Within HSE06 ΔSCF on r²SCAN geometries, an In atom (with a share of the trapped electrons; neighbours O at 2.17, 2.31 and 2.47 Å; nearest metal Ga at 2.87 Å; 1.45 Å from the defect) at an O vacancy with one H 2.0 Å away (charge -1; as H on metal; the missing O was bonded to 1 In and 2 Ga; the metals nearest to the vacant site are In at 1.5 Å, Ga at 2.0 Å, Ga at 2.6 Å, Zn at 3.3 Å and Ga at 3.4 Å) in amorphous In-Ga-Zn-O (In:Ga:Zn = 2:3:1) (remark: not checked against measurements; a learned potential made the glass; it may ionize in a larger cell; metals trap two of the electrons, and in HSE06 such forms are almost never as stable as charge +1; without the cell's charged background, about 0.2 eV higher per unit of positive charge) is found to have an In 3d chemical shift in binding energy, referenced to the average of all In sites in the defect-free film of -0.80 eV.